First-principles data

compound & symmetry & functional & remark & result \\
\hline
BiSbO4 (bismuth antimonate) & I41/a & r²SCAN & doubtful: the cell is unstable against strain in DFT & elastic constant C11 206.2 GPa; elastic constant C12 143.9 GPa; elastic constant C13 81.88 GPa; elastic constant C33 172.8 GPa; elastic constant C44 30.17 GPa \\
Ag1 Au1 Zr2 & P4/mmm & PET-OMat-S (machine-learned potential) & - & elastic constant C11 94.70 GPa; elastic constant C12 101.8 GPa; elastic constant C13 112.9 GPa; elastic constant C33 143.2 GPa; elastic constant C44 57.63 GPa \\
Fe5Pt & R-3m & MACE-MPA-0 (machine-learned potential) & not the ground state; doubtful: it relaxed to a cell whose proportions differ from the given one's by over 8% & elastic constant C11 70.02 GPa; elastic constant C12 85.57 GPa; elastic constant C13 95.91 GPa; elastic constant C33 145.0 GPa; elastic constant C44 35.83 GPa \\
Cu1 In1 Mg1 Pt1 & F-43m & SevenNet-0 (machine-learned potential) & - & elastic constant C11 100.8 GPa; elastic constant C12 106.6 GPa; elastic constant C44 31.51 GPa \\